Zn₃BeO₄ (Pmn2₁, #31) was studied in HSE06 hybrid DFT, where its calculated band gap equals 3.50 eV.
Within r2SCAN+rVV10, Al₇BN₈ (Cm, #8) is found to have a shear modulus G of 138 GPa and a Young's modulus E of 344 GPa.
Within r2SCAN meta-GGA, the (012) orthorhombic Cr₂B surface is found to have a vacuum work function of 4.44 eV. When Cr2B (Fddd) is measured, the work function is 2.46 eV (extrapolated to 0 K from linear high-temperature dependence).
Within HSE06 hybrid DFT, Li₃Mg₂NbO₆ (C2/m, #12) is found to have a cell volume per atom of 9.2 Å³ per atom.
CuRu₃O₁₂ (R3c, #161) was studied in r2SCAN+U, where its cell volume per atom equals 18.6 Å³ per atom.
ZnBe₃O₄ (I4̄2m, #121) was studied in r2SCAN meta-GGA, where its shear modulus G equals 115 GPa and its Young's modulus E equals 289 GPa.
SrPbIn₂Ge₈N₁₄ (P1, #1) was studied in r2SCAN meta-GGA, where its calculated minimum direct band gap equals 2.16 eV.
ScPt5Te2 (I4/mmm) was studied in r2SCAN meta-GGA, where its density equals 12.88 g/cc, its cohesion energy equals 5.39 eV per atom and its total density of states (TDOS) at E_F equals 0.406 per eV per atom.